Computed values

DFT-PBEsol predicts that Pd4SiP (P4/mmm) (wavelength: 532, thickness: 10) has a C* (CIE L*C*h) of 17, a solar absorptance α_s (flat surface) of 35 %, a T_vis (daylight, 10 nm thick film) of 43 %, a spectral bandwidth of optical hyperbolicity of 0.00 eV and a reflectivity difference ΔR between polarisations at λ = 532 nm of 2 points.

phonons at Γ and the response to a field (r²SCAN) gives InLaH6 (R-3) (temperature: 300, bands: hse06, carriers: holes, doping: 19) a total (electronic + ionic) dielectric constant passed to AMSET of 25.2 and an effective energy of the polar optical phonons of 94 meV.

vdW-DF3-opt2 gives PbGe2S3 (Cmc21) a density of 5.51 g cm⁻³ and a decomposition energy (negative if stable) of 30 meV/atom.

r²SCAN+rVV10 predicts that SrLi2SiTe4 (I-42m) has a density of 4.48 g cm⁻³, a decomposition energy (negative if stable) of -3 meV/atom and a cohesive energy of 3.50 eV atom⁻¹.

r²SCAN, from the optical spectrum predicts that Al4Pt4Si3 (P-43m) has a plasma frequency of the conduction electrons of 3.98 eV.

DFT (r2SCAN) predicts that AuBiO2 (C2/c) has a net magnetic moment μ of 0.00 μ_B/atom.

r²SCAN+rVV10 gives MgBaNa2P (P4/nmm) a formation energy from the elements of -0.55 eV atom⁻¹.

DFT (r2SCAN) predicts that ordered In0.5Al0.5WO4 (P-3m1) has a volume per atom of 16.4 Å^3/atom.

anisotropic Eliashberg theory in PBEsol gives TlPt5Sb (P4/mmm) a T_c (aniso. Eliashberg) of 0.0 K.

DFT (r2SCAN) gives NaGa2Al2 (P4/nmm) a volume per atom of 19.8 Å^3/atom.

r²SCAN, averaged at 300 K gives Cd5Se4I2 (P-4m2) an avg. m_h* of 1.30 m_e.

r²SCAN+rVV10 predicts that AgK3Cl2 (P-3m1) has a formation energy from the elements of -1.42 eV atom⁻¹.

DFT (r2SCAN) predicts that TaNbO2Cl4 (P-1) has a high-frequency dielectric constant ε_∞ of 4.95.

r²SCAN+rVV10 gives SnCrCs2Br6 (P4/mmm) a volume per atom of 33.8 Å^3/atom.

the Wannier-Mott model (on r²SCAN's masses and permittivity) predicts that NaInS2 (R-3m) has a Wannier exciton Bohr radius a_X of 9.7 Å and a Wannier–Mott exciton Rydberg energy Ry* of 0.140 eV.

DFT (r2SCAN) predicts that GaGeSiAs (R3m) (remark: without LO-TO splitting) has a highest Γ-point phonon frequency of 406 cm^-1.

r²SCAN+rVV10 gives CrO(OH) (R3m) a calculated min. direct gap of 2.91 eV.

r²SCAN+rVV10 gives Li2MoO6Te (P-3) a net magnetic moment μ of 0.00 μ_B/atom.

DFT (r2SCAN) gives Mg2GeTe4 (Pnma) a net magnetic moment μ of 0.00 μ_B/atom.

hybrid DFT (HSE06) predicts that TiCa2GeO6 (P2_1/c) has a calculated min. direct gap of 4.02 eV.

r²SCAN+rVV10 predicts that RbGeBr3 (R3m) has a frequency of the lowest-lying optic mode at the zone centre of 26 cm^-1, a top of the phonon spectrum at Γ with the LO–TO correction applied of 208 cm^-1 and an average polar-mode frequency ⟨ω⟩ of 41 cm^-1.

DFT-PBEsol predicts that CdAu2Rb2 (Immm) has a ρ(300 K) of 15.2 uOhm cm.

isotropic Eliashberg theory in PBEsol predicts that Bi2Pd (Fm-3m) has a superconducting transition temperature from isotropic Eliashberg theory of 0.0 K. When Bi2Pd (monoclinic, α) is measured, the superconducting temperature is 1.7 K.

DFT (r2SCAN) gives Sn3PtS2 (R32) a density of 7.73 g cm⁻³, a decomposition energy (negative if stable) of 268 meV/atom, a cohesive energy of 3.82 eV atom⁻¹ and a DOS(E_F) of 0.33 per eV per atom.

DFT (r2SCAN) predicts that Ba3CaPt (R3m) has an imaginary part of the interband dielectric function averaged over 800–2500 nm of 23.6, a mean absorption cross section per unit volume of a small sphere in water at wavelengths from 700 to 1350 nm of 10.3 μm² per μm³ and a mean absorption cross section per unit volume of a small sphere in water at wavelengths from 400 to 700 nm of 40.1 μm² per μm³.

r²SCAN+rVV10 gives Pb(OH)2 (Fdd2) a frequency of the highest optical mode at q = 0 neglecting LO–TO splitting of 3550 cm^-1, a frequency of the most intense Raman mode in the 120–400 cm⁻¹ range of 165 cm^-1, a Raman efficiency of the most intense line between 120 and 400 cm⁻¹ of 96.8 10⁻⁹ per cm and steradian, a total Raman efficiency S_tot in the 120–400 cm⁻¹ window without LO lines of 291.0 10⁻⁹ per cm and steradian and an area of the most intense Raman band in the 120–400 cm⁻¹ range as a percentage of the full-spectrum area of 12 %.

r²SCAN+rVV10 predicts that ZnK2Cs2P2 (R-3m) has a calculated E_P at the smallest direct gap of 0.00 eV and a calculated absorption onset relative to the band gap of 0.82 eV.

r²SCAN+rVV10 predicts that Eu2SnBr6 (P-3m1) (remark: the magnetic order is undecided) has a max. atomic moment of 6.92 μ_B, a spontaneous magnetization of 0.57 T and a min(E_non-FM) − E_FM of 0.0 meV per magnetic atom.

r²SCAN+rVV10 predicts that ordered Na0.25Li0.75I (Pca2_1) has a total (electronic + ionic) dielectric constant of 4.6.

DFT-PBE predicts that Rh3SrAs (P4mm) has a volume per atom of 18.7 Å^3/atom.

DFT (r2SCAN) gives BeGeN2 (Pmc21) an electron effective mass for density of states calculations of 0.31 m_e, a smallest principal value of the conduction-band effective mass tensor of 0.26 m_e, an electron effective mass in the heaviest direction of 0.37 m_e, a splitting between the lowest and next conduction bands at the conduction band minimum of 0.46 eV, a DOS effective mass m_d* for holes of 1.46 m_e and a hole effective mass in the lightest direction of 0.69 m_e.

DD-r²SCANH with spin-orbit coupling gives Ga2ZnAsP2H3Se (Cmc2_1) a DD-r²SCANH direct–fundamental gap difference E_g,dir − E_g of 0.00 eV.